Calculated properties

the aqueous cleavage of the Si-F bond of Si(OSiH3)(OH)2-F (a cluster model of fluorinated SiO2) by acid hydrolysis with H3O⁺, 3 further explicit waters, etchant at 1 mol/L, associative path / LC-ωPBE-D3(BJ)/SMD//B3LYP-D4 (remark: this method missed its lab check; the change with temperature is unreliable; probably too high, as the hydronium must stay beside the bond) / log10 of the Eyring rate per bond in s⁻¹ (80 °C, 1 mol/L of etchant): -4.1 / log10 of the Eyring rate per bond in s⁻¹ (160 °C, 1 mol/L of etchant): -3.0